Simulation summary

rhombohedral Ag2MnPuO6 (R-3, No. 148) by r²SCAN shifted to the HSE06 gap => refractive index at 589 nm (across c) 2.80, refractive index at 589 nm (along c) 3.39